Bi2STe2 in No. 166, (0001) in-plane biaxial strain of +3.6%, no out-of-plane cell relaxation; PET-OMAD-S+D3(BJ) (machine-learned potential) (remark: without LO-TO splitting); top zone-centre optical mode 190 cm-1
TaWMo2Se8 in Cm, +1.5% uniaxial strain along [010]; PBE+D3(BJ) (remark: doubtful); density of electronic states g(E) within roughly 0.4 eV on either side of the Fermi level 0.271 states/eV per atom
ClGe2N, ultrathin sheet, ε_biax = -1% in plane; DFT-LDA; calculated lowest direct bandgap 1.242 eV
cadmium tin magnesium oxide Cd3Sn2MgO6 in No. 99; rVV10 (remark: doubtful); density of electronic states g(E) within roughly 0.4 eV on either side of the Fermi level 0.082 states/eV per atom
BrCl3N4Zr4, ultrathin sheet; DFT (PBEsol) (remark: doubtful); VBM depth below vacuum 6.50 eV
vanadium diselenide (VSe2) in No. 164; DFT-LDA (remark: not the ground state); density of electronic states g(E) within roughly 0.2 eV on either side of the Fermi level 0.776 states/eV per atom; mean magnitude of the group velocity on the Fermi surface 3.166 10⁵ m/s; largest single-site spin moment (m_max) 0.001 μ_B
Ge3Si3N8 in C2, +4.5% biaxial strain in the (100) plane; PET-OMAD-S (machine-learned potential); E_strain 38.40 meV/atom; direction-averaged in-plane stress σ_ip (positive for tension) 12.96 GPa
indium aluminum nitride In2AlN3 in No. 164, -1.2% [11-20] uniaxial strain; MACE-MPA-0 (machine-learned potential); mean atomic volume 11.4 Å³ per atom
B20 cobalt monogermanide in No. 198, pressure: 20 GPa; RPBE; lowest optical-branch frequency at the BZ center (negative for an imaginary mode) 155.5 cm-1
Sc3InN4 in Pm-3m; r2SCAN meta-GGA; mean atomic volume 11.7 Å³ per atom
CdS2Se2Zn3 in No. 35; DFT (PBEsol); conduction-band effective mass 0.12 mₑ
O13Pb4Sb2Ti2 in No. 44, biaxial ε_∥ = -0.75%, (100) plane; DFT (PBE); mean atomic volume 13.9 Å³ per atom